DFT results

- AgNbHfMg [P4mm]: DFT (r2SCAN) formation energy per atom 0.03 eV atom⁻¹
- Mn4WHf [F-43m]: MS2 formation energy per atom -0.02 eV atom⁻¹
- In2Au2S3Te [C2]: DFT (PBEsol) formation energy per atom -0.27 eV atom⁻¹
- MnVSrP2 [I-4m2]: RPA@PBEsol (remark: doubtful: it includes the strain energy of another functional's geometry) formation energy per atom -0.86 eV atom⁻¹
- CrBrI2 [Amm2]: DFT (r2SCAN) (remark: not the ground state; doubtful: it includes the strain energy of another functional's geometry) formation energy per atom -0.92 eV atom⁻¹
- Zr2GePTe2 [P-4m2]: r2SCAN+D3(BJ) formation energy per atom -1.02 eV atom⁻¹
- LaNi4Co [Cmmm]: DFT (r2SCAN) formation energy per atom -0.19 eV atom⁻¹; vs experimental value: LaNi4Co (CaCu5 type, P6/mmm): formation enthalpy = -147.3 kJ/mol (298 K)
- LiPdSr2As2 [Pmma]: DFT (PBEsol) formation energy per atom -0.95 eV atom⁻¹